Simulation summary

| Crystal | System | Functional | Remark | Result |
|---|---|---|---|---|
| gaseous [Mo(NMe2)5]2 | - | r2SCAN-D4//PBE0-D3(BJ) | a ground state's spin is unsure | broken-symmetry (BS) singlet energy referenced to the triplet 0.0 kJ/mol |
| gaseous NbOF⁻ | anion of: fluorooxoniobium | ωB97M-V//ωB97X-D3(BJ) | a ground state's spin is unsure | lowest-energy spin multiplicity 4 |
| pristine amorphous Al₂O₃ | reaction MoOCl4 → MoOCl3* + Cl*, 1.11 nm² supercell | optB88-vdW//r2SCAN+rVV10 | r2SCAN+rVV10 missed its lab check on barriers; one patch of a glass that a learned potential made | transition-state energy referenced to the reactants at infinite separation -1.43 eV |
| the (111) surface of brookite (Pbca) TiO2 | long axis a, with water at a chemical potential of -1.0 eV from a free molecule's energy at 0 K, lowest termination found | r2SCAN+rVV10 | not checked against measurements | surface energy 1.22 J/m²; water coverage 0 H2O per nm² |
| Hf₀.₅Zr₀.₅O₂ in the tetragonal P42/nmc structure with Gd replacing 3.12% of the cations and F replacing 1.56% of the anions | cell and ions relaxed to zero stress, single Zr₁₆Hf₁₅GdO₆₃F SQS cell | r2SCAN meta-GGA | not checked against measurements; 4f levels left out | calculated E_g (counting any defect levels) 4.81 eV |
| the gas-phase ligand exchange Co(CH2CHCH2)(CO)3 + SiH2Cl2 → CoCl(CO)3 + SiH2ClCH2CHCH2 | - | ωB97X-D3(BJ) | - | molar activation entropy from infinitely separated reactants along the singlet reaction path at 1 bar and 298 K -175.1 J/(mol K); ZPVE term in the enthalpy barrier for the singlet channel with respect to infinitely separated reactants 1.7 kJ/mol |
| the gas-phase silylation Rh(EtCp)(CO)2 + SiH4 → Rh(SiH3)(CO)2 + EtCpH | EtCpH: 1-ethylcyclopentadiene | ωB97X-D3(BJ) | - | 298 K reaction entropy at 1 bar 52.1 J/(mol K); vibrational zero-point term in Δ_rH 5.1 kJ/mol |
| gas-phase formation of Rh(SiHCl₂)(CO)₂ and HCl from RhCl(CO)₂ and SiH₂Cl₂ by silylation | - | PBE0-D3(BJ)//ωB97X-D3(BJ) | not checked against measurements | heat of reaction ΔH at 298 K 7.8 kJ/mol |